Calculated properties

1. Sr2HfRuO6 [I4/m, No. 87], at the lattice parameters of Sr2TiRuO6: optB86b-vdW net magnetic moment 0.20 μB/atom
2. Co4AlSi [P-6m2, No. 187]: DFT-LDA net magnetic moment 0.23 μB/atom
3. Pb2FeNbO6 [Pmm2, No. 25]: WC net magnetic moment 0.50 μB/atom
4. HfVSe2Te2, 2D slab, uniaxial strain of -2% parallel to the shortest primitive vector: DFT (PBEsol) net magnetic moment 0.23 μB/atom
5. NiAs2O6 [P-31m, No. 162], (0001) biaxial strain, ε = +1%: PW91 net magnetic moment 0.22 μB/atom
6. magnesium chromite [I41/amd, No. 141], (001) biaxial strain, ε = +3%: DFT (r2SCAN) net magnetic moment 0.00 μB/atom
7. Ta3Ni3B [Fd-3m, No. 227]: DFT (PBE) net magnetic moment 0.00 μB/atom
8. LaBi2FeO6 [R3]: SCAN net magnetic moment 0.50 μB/atom
9. CuIn2SnO6 [P-6m2, No. 187], at 10 GPa: DFT-LDA net magnetic moment 0.10 μB/atom
10. Zn4CrAlO7 [P63/mmc, No. 194]: DFT (r2SCAN) net magnetic moment 0.23 μB/atom
11. PtFeCo3Ni3 [P4mm, No. 99]: DFT (PBE) net magnetic moment 1.26 μB/atom
12. RbLi2CrO3 [Cmcm, No. 63]: DFT (r2SCAN) net magnetic moment 0.43 μB/atom